According to BLYP, Ni4AgAl5 (P4/mmm) has a density of states within about 0.4 eV of the Fermi energy of 0.348 states/eV per atom.
According to r²SCAN, a silicon dopant on an aluminum site (SiAl) (site 2 of 5) in MgLa2Al7 (P-4m2) (1/28 substitution) has a density of states within about 0.4 eV of the Fermi energy of 0.446 states/eV per atom.
At the BEEF-vdW level, HfTiV2O8 (Cmmm) shows a density of states within about 0.4 eV of the Fermi energy of 0.406 states/eV per atom, a spin polarization near EF of 96.23 % and a largest atomic spin magnetic moment of 1.006 μ_B.
According to OFR2, TiMoSi4 (C2/m) has a density of states within about 0.4 eV of the Fermi energy of 0.459 states/eV per atom.
According to GGA-PBEsol, a copper dopant on a manganese site (CuMn) in Ti2MnFePt2Ga2 (P-4m2) (1/4 substitution) has a density of states within about 0.4 eV of the Fermi energy of 0.469 states/eV per atom, a spin polarization near EF of 18.92 %, a net spin magnetisation per cell of 4.051 μ_B and a largest atomic spin magnetic moment of 1.393 μ_B.
According to HSE, YNi2Al3 (P6/mmm) has a density of states within about 0.4 eV of the Fermi energy of 0.350 states/eV per atom.
According to SOGGA, an arsenic dopant on a sulfur site (AsS) (site 1 of 3) in PtTa2S6 (C2/m) (1/18 substitution) has a density of states within about 0.4 eV of the Fermi energy of 0.182 states/eV per atom.
At the r²SCAN level, a neutral tin antisite on the palladium site (SnPd) (site 3 of 5) in CrPd12Sn3 (P4/mmm) (supercell of 32 atoms) shows a density of states within about 0.4 eV of the Fermi energy of 0.562 states/eV per atom, a spin polarization near EF of 34.71 %, a net spin magnetisation per cell of 7.601 μ_B and a largest atomic spin magnetic moment of 3.613 μ_B.
According to MS0, Ba5Sb3 (P6_3/mcm) has a density of states within about 0.4 eV of the Fermi energy of 0.383 states/eV per atom.
According to r²SCAN, a zinc dopant on a copper site (ZnCu) in CoCuIn2 (P4/mmm) (1/8 substitution) has a density of states within about 0.4 eV of the Fermi energy of 0.346 states/eV per atom, a net spin magnetisation per cell of 0.000 μ_B and a largest atomic spin magnetic moment of 1.210 μ_B.
At the rMS-RPBEl level, a cadmium dopant on an aluminum site (CdAl) in full-Heusler MnCo2Al (1/8 substitution) shows a density of states within about 0.4 eV of the Fermi energy of 0.764 states/eV per atom, a spin polarization near EF of 36.37 %, a net spin magnetisation per cell of 32.77 μ_B and a largest atomic spin magnetic moment of 2.904 μ_B.
At the HSE level, a molybdenum dopant on a hafnium site (MoHf) in HfZr3N2 (Cmmm) (1/4 substitution) shows a density of states within about 0.4 eV of the Fermi energy of 0.338 states/eV per atom.